First-principles data

formula; system; functional; remark; result
amorphous SiO2 network; reaction Si-O + HF → Si-F + H-O of one molecule with one Si-O bond, for one representative 1.63 Å Si–O bond, attacked Si coordinated by 4 O, leaving O by 2 Si, Si–O–Si angle 126°; r2SCAN+rVV10; "a learned potential made the glass; the highest of 2 saddles"; ΔZPE‡ relative to the separated gas molecule and glass host 0.01 eV
(111) surface of silicon with one H atop every top-layer Si atom; "etch step (*Si)2SiBr2 + Br(g) → (*Si)SiBr3 + *Si• (Br• breaking the Si-Si back bond; once the site has reacted with 1 HBr), cell area 1.15 nm²"; r2SCAN+rVV10; "its electronic state is in doubt; the saddle covers only a later part of the step; without the halogen atom's spin-orbit coupling"; zero-point energy correction to the transition-state energy, relative to the separated reactants -0.01 eV
SiO2 glass with six Si atoms per OH group (represented by Si36O75H6); reaction Si-OH + NH3 → Si-NH2 + H2O of one molecule with one Si-OH bond, one site selected for low TS energy, d(Si–O) = 1.61 Å, ∠Si–O–H = 131°, attacked Si with 4 O neighbors, leaving O with 1 H and 1 Si; r2SCAN+rVV10; "the glass is a bond-switching model; other bonds change too; the highest of 2 saddles"; ΔZPE‡ relative to the separated gas molecule and glass host 0.05 eV